Computed values

When ZrMoSe4 in P-6m2 is calculated with PBEsol+DMFT, the calculated Eg is 0.00 eV.